Calculated properties

Within DFT (LDA), rhombohedral ScZrPSe in R3m is found to have a N(E) within ~0.2 eV of E_F of 0.290 states/eV per atom and an average v_F of 3.341 10⁵ m/s.